Pd3Pt5Se8 (space group P2/m, No. 10) was studied in HSE, where its calculated smallest direct gap equals 0.88 eV, its calculated E_g (with SOC) equals 0.63 eV, its mass density equals 10.12 g/cc and its decomposition energy ΔE_d (compound minus competing phases) equals 11 meV per atom. spinel Na2WO4 was studied in HSE, where its calculated smallest direct gap equals 6.82 eV. Within HSE, Y5Bi2O6F9 (space group Pc) is found to have a calculated smallest direct gap of 4.90 eV. Pd3SnO8 (space group P2_1/c, No. 14) was studied in HSE, where its calculated smallest direct gap equals 1.78 eV. Cs3RbPb2Si2 (space group P-42c, No. 112) was studied in HSE, where its calculated smallest direct gap equals 1.26 eV, its calculated E_g (with SOC) equals 1.08 eV and its decomposition energy ΔE_d (compound minus competing phases) equals 20 meV per atom. KNa3Li2AlAs3 (space group P-1, No. 2) was studied in HSE, where its calculated smallest direct gap equals 1.65 eV. Bi2Br5Cl (space group Pm) was studied in r²SCAN+rVV10, where its calculated smallest direct gap equals 1.80 eV. Within r²SCAN, LiSr6Ga6TaO18 (space group R-3, No. 148) is found to have a calculated smallest direct gap of 4.25 eV. When NaSb (P21/c) is measured, the band gap is 0.82 eV. NaSb (space group P2_1/c, No. 14) was studied in HSE, where its calculated smallest direct gap equals 1.10 eV. Cs5SnP3 (space group Pnma, No. 62) was studied in r²SCAN, where its calculated smallest direct gap equals 1.26 eV. Within HSE, Ga2HfS4 (space group P3m1) is found to have a calculated smallest direct gap of 2.36 eV. Within HSE, Cu4MgNb2Te8 (space group C222) is found to have a calculated smallest direct gap of 1.46 eV.